Simulation summary

We ran rev-vdW-DF2 on SiH3 adsorbed on Rh(111) precovered with 1.9 acac per nm² (1.57 nm² cell, acac: acetylacetonate) (remark: an adsorbed state may be short-lived) and found that its nearest-neighbour Si_ads–Rh_surf distance is 2.27 Å, its nearest-neighbour H_ads–Rh_surf distance is 1.63 Å and its maximum Si-H bond length within the adsorbate is 1.90 Å.
When the reaction SiF2N(CH3)2* → SiFN(CH3)2* + F* on Si-terminated hexagonal MoSi2(10-11) is calculated with RPBE//rev-vdW-DF2 (remark: the surface itself rearranges; the barrier may be too low, as DFT didn't follow the whole path), the forward activation barrier from the adsorbed reactant is 0.87 eV.
When La2NiGa10 [I4/mmm] (r2SCAN lattice parameters and atomic positions) is calculated with r2SCAN + spin-orbit coupling, the resistivity–mean free path product for transport along a, constant-λ approximation is 23.0 ×10⁻¹⁶ Ω m², the ρ₀λ product along c (constant mean free path approximation) is 64.4 ×10⁻¹⁶ Ω m² and the ρλ (constant λ, from direction-averaged σ) is 29.2 ×10⁻¹⁶ Ω m².
We ran LAK + Boltzmann transport with a constant mean free path on Nb3Si [I-4] (r2SCAN lattice parameters and atomic positions) (remark: the same calculation in r2SCAN missed its lab check; a component's sign depends on the scattering that is assumed) and found that its ordinary Hall coefficient R0 at 295 K in a weak field parallel to a (negative for electron-like carriers) is -0.479 ×10⁻¹⁰ m³/C, its low-field ordinary Hall coefficient RH at 295 K for B ∥ c is 0.247 ×10⁻¹⁰ m³/C and its orientation-averaged normal Hall coefficient at 295 K (low field, negative for n-type conduction) is -0.237 ×10⁻¹⁰ m³/C.
When rhodium incorporated on the zirconium sublattice (RhZr) in ferroelectric orthorhombic zirconium oxide is calculated with DD-RSH-CAM (remark: the carriers may be the host's own; a charge may not be stable), the highest stable defect charge state is 3 e.
When an O atom (neighbours Ga at 1.87 Å (which has 3 O), In at 2.06 Å (5 O), In at 2.15 Å (6 O); 3.54 Å from the defect) at an O vacancy holding one H (charge -1; as H on metal; the missing O was bonded to 2 In, 1 Ga and 1 Zn; nearest metals Ga at 1.9 Å, Zn at 1.9 Å, In at 2.1 Å, In at 2.3 Å and In at 3.7 Å) in amorphous mixed oxide of indium, gallium and zinc in the atomic proportions 3:1:2 is calculated with HSE06 on r2SCAN geometries (remark: such values missed their lab check; a learned potential made the glass; metals trap two of the electrons, and in HSE06 such forms are almost never as stable as charge +1), the ¹⁷O C_Q is 5.63 MHz and the electric field gradient asymmetry parameter is 0.40.
We ran detailed balance with unit sticking on r2SCAN+rVV10//rev-vdW-DF2 on SiF3N(CH3)2 adsorbed on Si-terminated MnP-type RhSi(011) (axes b < a < c) (remark: the same calculation in rev-vdW-DF2 missed its lab check on binding energies) and found that its log10 of the thermal desorption rate constant k_des in s⁻¹ at 200 °C is 7.3, its log10 of the thermal desorption rate constant k_des in s⁻¹ at 300 °C is 9.1 and its log10 of the thermal desorption rate constant k_des in s⁻¹ at 400 °C is 10.4.
We ran rev-vdW-DF2 on substitutional Ag at a site 2.1 Å below the Cu(111) surface and found that its Ag height above the topmost atoms of the clean surface is -2.02 Å, its Ag displacement from the ideal lattice site is 0.04 Å, its Ag–Cu nearest-neighbour distance is 2.59 Å, its Bader charge of the silver atom is -0.16 e and its largest host-lattice atomic displacement u_max is 0.12 Å.
We ran r2SCAN ΔSCF on r2SCAN+rVV10 geometries on a surface Al atom (bonded to 6 Ru and 2 Al, and to O of the adsorbate; level with the adsorbate-free surface's top heavy atom; one of 2 alike) beside reacted H2O2 (split into 2 × OH (on Al and Ru)) on bare (110) face of RuAl (at a coverage of 1.00/nm²) (remark: its lab check passed, but had no case like this; its calibration, in a metal, may not carry over; other products may be lower) and found that its aluminum 2p3/2 electron binding energy below the Fermi level after calibration against a single experimental peak is 72.31 eV.
When Sn-substituted R3m InGaZnO4 (In-site fraction 4%, dopant density 4.9×10²⁰ cm⁻³) (crystal with separate Ga and Zn layers, neutral dopants in a periodic supercell, undoped r2SCAN lattice parameters, without SOC) is calculated with LAK on r2SCAN geometries (remark: not checked against measurements), the Fermi level relative to the conduction band minimum is 0.757 eV.
We ran optB88-vdW//rev-vdW-DF2 on the Ni(PF3)3 adsorbate on the Ni/Si-terminated NiSi(111) slab with a pre-existing Si adlayer of 13.0 atoms nm⁻² (1.54 nm² surface supercell) (remark: the same calculation in rev-vdW-DF2 missed its lab check on clean surfaces; the search may have missed a lower arrangement of the layer) and found that its ΔE_form (ref. Ni(s), HF(g), PH3(g), H2(g)) is -7.35 eV and its coverage-induced change in adsorption energy from the clean surface (positive if weaker) is 0.14 eV.
We ran PBE0-D3(BJ)//ωB97X-D3(BJ) on the gas-phase dissociative electron attachment e⁻ + BCl2(SMe) → BCl(SMe) + Cl⁻ (remark: not checked against measurements) and found that its thermodynamic threshold (T = 0 K) is 1.46 eV.